Computed values

When Ag₂CuPSe₄ [I-4] is calculated with DFT (r2SCAN), the E_form is -0.17 eV/atom. When GaAl₃N₄ [C2/m] is calculated with DFT (PBEsol), the cell volume per atom is 8.6 Å3/atom. When RbNS₃ [R3m] is calculated with PET-MAD-S 1.6 (machine-learned potential) (remark: without LO-TO splitting), the maximum zone-center phonon frequency (no LO-TO splitting) is 836 1/cm. We ran hybrid DFT (HSE06) on Ca2CuS3 [Immm] and found that its lowest zone-center optical phonon frequency (negative if imaginary) is 78.57 1/cm.